With DFT-HSE06, we obtain for Bi1 Sb1 Se3 (space group Cm) (remark: doubtful: the step to a band edge, which was taken from another method's bands, may not hold here) a calculated E_gap of 0.64 eV.
With DFT-PBE, we obtain for Pb1 S1 Se1 Sn1 (space group R3m) (remark: without LO-TO splitting) a highest Γ-point phonon frequency of 179 cm-1.
Calculations on Ba4 O15 Sr1 Zr5 (space group Cmmm) with r2SCAN+rVV10 yield a volume of 14.6 A^3/atom.
Calculations on Ge1 Si2 (space group P3m1) with r2SCANh yield a calculated smallest valence-to-conduction band gap at the same k-point of 2.015 eV.
Calculations on Ca3SiGe5 (space group R3) (-2.4% biaxial strain in the (0001) plane) with PBE+D3(BJ) yield a volume of 22.1 A^3/atom.
Experimentally, unstrained CoFe (CuZn type, Pm-3m) has an ordered moment of 3 μB (for Fe, ordered state). Calculations on B2 CoFe ((001) plane strained biaxially by +2%, remaining dimensions unchanged) with r2SCAN+rVV10 yield an electronic density of states near the Fermi level (within about 0.2 eV) of 0.306 states/eV per atom, an average Fermi velocity of 7.241 10⁵ m/s, a spin polarization near E_F of -11.53 % and a maximum atom-resolved spin moment of 3.083 Bohr magnetons.
With DFT-PBEsol, we obtain for HfSnO4 (space group P-4m2) a volume of 11.2 A^3/atom.
With RPBE+SOC, we obtain for a 2D sheet of Nb1 S1 Se1 (remark: doubtful) a workfunction of 5.52 eV.
Calculations on Ba1 O6 Pb1 Sn2 (space group Cm) with DFT-r2SCAN yield an E_f of -2.05 eV/atom.
Calculations on C1 Si3 (space group P-3m1) (constrained to the Ge3C lattice) with DFT (LDA) yield a calculated E_gap of 0.00 eV.
With DFT-PBEsol, we obtain for Al1 B1 Mn2 (space group Pmn21) an electronic density of states near the Fermi level (within about 0.2 eV) of 0.785 states/eV per atom, a spin polarization near E_F of -6.01 % and a maximum atom-resolved spin moment of 2.030 Bohr magnetons.
Calculations on Cu1 Zr1 (space group Cm) ((001)-plane biaxial strain: -0.75%) with DFT-PBE yield a volume of 17.5 A^3/atom.